DFT results

## rhombohedral LiScS2 (space group R-3m)
HSE results
theoretical least direct gap: 3.65 eV

## LiTlO (space group P3m1)
HSE results
theoretical least direct gap: 2.22 eV